Simulation summary

scalar-relativistic r2SCAN predicts that an isolated neutral V–Os atom pair (lowest electronic state found, classical scattering by the repulsive part of the potential, by centre-of-mass energy) (remark: not checked against measurements) has a momentum-transfer cross section (at 100 eV) of 3.86 Å², a momentum-transfer cross section (at 300 eV) of 2.59 Å², a momentum-transfer cross section (at 1000 eV) of 1.52 Å² and a momentum-transfer cross section (at 3000 eV) of 0.830 Å².
scalar-relativistic LDA gives an isolated neutral P–Y atom pair (lowest electronic state found, classical scattering by the repulsive part of the potential, by centre-of-mass energy) (remark: not checked against measurements) a momentum-transfer cross section (at 100 eV) of 3.91 Å², a momentum-transfer cross section (at 300 eV) of 2.32 Å², a momentum-transfer cross section (at 1000 eV) of 1.11 Å² and a momentum-transfer cross section (at 3000 eV) of 0.526 Å².
scalar-relativistic CCSD(T) gives an isolated pair of neutral Si and Rb atoms (lowest electronic state found, classical scattering by the repulsive part of the potential, by centre-of-mass energy) (remark: not checked against measurements) a momentum-transfer cross section (at 100 eV) of 4.01 Å², a momentum-transfer cross section (at 300 eV) of 2.22 Å², a momentum-transfer cross section (at 1000 eV) of 1.06 Å² and a momentum-transfer cross section (at 3000 eV) of 0.490 Å².
scalar-relativistic CCSD(T) predicts that an isolated neutral Ru–I atom pair (lowest electronic state found, classical scattering by the repulsive part of the potential, by centre-of-mass energy) (remark: not checked against measurements) has a momentum-transfer cross section (at 100 eV) of 5.45 Å², a momentum-transfer cross section (at 300 eV) of 3.54 Å², a momentum-transfer cross section (at 1000 eV) of 1.97 Å² and a momentum-transfer cross section (at 3000 eV) of 1.07 Å².
scalar-relativistic LDA predicts that an isolated pair of neutral Co and Mo atoms (lowest electronic state found, classical scattering by the repulsive part of the potential, by centre-of-mass energy) (remark: not checked against measurements) has a momentum-transfer cross section (at 100 eV) of 3.54 Å², a momentum-transfer cross section (at 300 eV) of 2.33 Å², a momentum-transfer cross section (at 1000 eV) of 1.35 Å² and a momentum-transfer cross section (at 3000 eV) of 0.724 Å².
scalar-relativistic PBE0 predicts that an isolated neutral H–Al atom pair (lowest electronic state found, classical scattering by the repulsive part of the potential, by centre-of-mass energy) (remark: not checked against measurements) has a momentum-transfer cross section (at 100 eV) of 0.642 Å², a momentum-transfer cross section (at 300 eV) of 0.226 Å² and a momentum-transfer cross section (at 1000 eV) of 0.0631 Å².
scalar-relativistic LDA predicts that an isolated neutral Rh–Xe atom pair (lowest electronic state found, classical scattering by the repulsive part of the potential, by centre-of-mass energy) (remark: not checked against measurements) has a momentum-transfer cross section (at 100 eV) of 5.33 Å², a momentum-transfer cross section (at 300 eV) of 3.51 Å², a momentum-transfer cross section (at 1000 eV) of 1.98 Å² and a momentum-transfer cross section (at 3000 eV) of 1.08 Å².
scalar-relativistic ωB97M-V predicts that a system of two uncharged La atoms in free space (lowest electronic state found, classical scattering by the repulsive part of the potential, by centre-of-mass energy) (remark: not checked against measurements) has a momentum-transfer cross section (at 100 eV) of 6.46 Å², a momentum-transfer cross section (at 300 eV) of 4.00 Å², a momentum-transfer cross section (at 1000 eV) of 2.15 Å² and a momentum-transfer cross section (at 3000 eV) of 1.15 Å².
scalar-relativistic CCSD(T) gives an isolated neutral Y–Cs atom pair (lowest electronic state found, classical scattering by the repulsive part of the potential, by centre-of-mass energy) (remark: not checked against measurements; less sure, as one determinant describes the pair poorly) a momentum-transfer cross section (at 100 eV) of 6.14 Å², a momentum-transfer cross section (at 300 eV) of 3.69 Å², a momentum-transfer cross section (at 1000 eV) of 1.93 Å² and a momentum-transfer cross section (at 3000 eV) of 1.03 Å².
scalar-relativistic ωB97M-V gives an isolated neutral Ga–Ba atom pair (lowest electronic state found, classical scattering by the repulsive part of the potential, by centre-of-mass energy) (remark: not checked against measurements) a momentum-transfer cross section (at 100 eV) of 4.95 Å², a momentum-transfer cross section (at 300 eV) of 3.02 Å², a momentum-transfer cross section (at 1000 eV) of 1.68 Å² and a momentum-transfer cross section (at 3000 eV) of 0.881 Å².
scalar-relativistic CCSD(T) predicts that an isolated neutral Si–Se atom pair (lowest electronic state found, classical scattering by the repulsive part of the potential, by centre-of-mass energy) (remark: not checked against measurements) has a momentum-transfer cross section (at 100 eV) of 3.44 Å², a momentum-transfer cross section (at 300 eV) of 1.96 Å², a momentum-transfer cross section (at 1000 eV) of 0.991 Å² and a momentum-transfer cross section (at 3000 eV) of 0.458 Å².
scalar-relativistic MP2 predicts that an isolated neutral Cl–Mo atom pair (lowest electronic state found, classical scattering by the repulsive part of the potential, by centre-of-mass energy) (remark: not checked against measurements) has a momentum-transfer cross section (at 100 eV) of 3.91 Å², a momentum-transfer cross section (at 300 eV) of 2.40 Å², a momentum-transfer cross section (at 1000 eV) of 1.22 Å² and a momentum-transfer cross section (at 3000 eV) of 0.588 Å².
scalar-relativistic r2SCAN gives an isolated neutral Mn–Rb atom pair (lowest electronic state found, classical scattering by the repulsive part of the potential, by centre-of-mass energy) (remark: not checked against measurements) a momentum-transfer cross section (at 100 eV) of 3.91 Å², a momentum-transfer cross section (at 300 eV) of 2.41 Å², a momentum-transfer cross section (at 1000 eV) of 1.30 Å² and a momentum-transfer cross section (at 3000 eV) of 0.651 Å².
scalar-relativistic LDA predicts that an isolated pair of neutral As and Pb atoms (lowest electronic state found, classical scattering by the repulsive part of the potential, by centre-of-mass energy) (remark: not checked against measurements) has a momentum-transfer cross section (at 100 eV) of 4.96 Å², a momentum-transfer cross section (at 300 eV) of 3.25 Å², a momentum-transfer cross section (at 1000 eV) of 1.87 Å² and a momentum-transfer cross section (at 3000 eV) of 1.02 Å².
scalar-relativistic ωB97M-V predicts that an isolated neutral Fe–In atom pair (lowest electronic state found, classical scattering by the repulsive part of the potential, by centre-of-mass energy) (remark: not checked against measurements) has a momentum-transfer cross section (at 100 eV) of 4.42 Å², a momentum-transfer cross section (at 300 eV) of 2.70 Å², a momentum-transfer cross section (at 1000 eV) of 1.44 Å² and a momentum-transfer cross section (at 3000 eV) of 0.771 Å².
scalar-relativistic CCSD(T) predicts that an isolated neutral Ge–Ta atom pair (lowest electronic state found, classical scattering by the repulsive part of the potential, by centre-of-mass energy) (remark: not checked against measurements) has a momentum-transfer cross section (at 100 eV) of 4.57 Å².
scalar-relativistic CCSD(T) predicts that an isolated neutral Se–In atom pair (lowest electronic state found, classical scattering by the repulsive part of the potential, by centre-of-mass energy) (remark: not checked against measurements) has a momentum-transfer cross section (at 100 eV) of 4.68 Å², a momentum-transfer cross section (at 300 eV) of 3.01 Å², a momentum-transfer cross section (at 1000 eV) of 1.70 Å² and a momentum-transfer cross section (at 3000 eV) of 0.883 Å².
scalar-relativistic CCSD(T) predicts that a system of two uncharged Bi atoms in free space (lowest electronic state found, classical scattering by the repulsive part of the potential, by centre-of-mass energy) (remark: not checked against measurements) has a momentum-transfer cross section (at 100 eV) of 6.57 Å² and a momentum-transfer cross section (at 300 eV) of 4.40 Å².
scalar-relativistic PBE0 gives an isolated neutral Ca–Ba atom pair (lowest electronic state found, classical scattering by the repulsive part of the potential, by centre-of-mass energy) (remark: not checked against measurements; the basis may hold a barely bound electron too tightly) a momentum-transfer cross section (at 1000 eV) of 1.48 Å² and a momentum-transfer cross section (at 3000 eV) of 0.739 Å².
scalar-relativistic CCSD(T) gives an isolated neutral Re–Bi atom pair (lowest electronic state found, classical scattering by the repulsive part of the potential, by centre-of-mass energy) (remark: not checked against measurements) a momentum-transfer cross section (at 100 eV) of 6.19 Å² and a momentum-transfer cross section (at 300 eV) of 4.04 Å².
scalar-relativistic PBE0 predicts that an isolated pair of neutral Te and Tl atoms (lowest electronic state found, classical scattering by the repulsive part of the potential, by centre-of-mass energy) (remark: not checked against measurements) has a momentum-transfer cross section (at 100 eV) of 5.96 Å², a momentum-transfer cross section (at 300 eV) of 3.96 Å², a momentum-transfer cross section (at 1000 eV) of 2.32 Å² and a momentum-transfer cross section (at 3000 eV) of 1.29 Å².
scalar-relativistic ωB97M-V predicts that an isolated neutral Pd–Cd atom pair (lowest electronic state found, classical scattering by the repulsive part of the potential, by centre-of-mass energy) (remark: not checked against measurements) has a momentum-transfer cross section (at 100 eV) of 5.29 Å², a momentum-transfer cross section (at 300 eV) of 3.38 Å², a momentum-transfer cross section (at 1000 eV) of 1.88 Å² and a momentum-transfer cross section (at 3000 eV) of 1.04 Å².
scalar-relativistic PBE0 gives an isolated pair of neutral Zr and Ta atoms (lowest electronic state found, classical scattering by the repulsive part of the potential, by centre-of-mass energy) (remark: not checked against measurements) a momentum-transfer cross section (at 100 eV) of 4.79 Å², a momentum-transfer cross section (at 300 eV) of 3.20 Å², a momentum-transfer cross section (at 1000 eV) of 1.86 Å² and a momentum-transfer cross section (at 3000 eV) of 1.04 Å².
scalar-relativistic r2SCAN gives an isolated neutral Zn–Ga atom pair (lowest electronic state found, classical scattering by the repulsive part of the potential, by centre-of-mass energy) (remark: not checked against measurements) a momentum-transfer cross section (at 100 eV) of 3.62 Å², a momentum-transfer cross section (at 300 eV) of 2.31 Å², a momentum-transfer cross section (at 1000 eV) of 1.25 Å² and a momentum-transfer cross section (at 3000 eV) of 0.630 Å².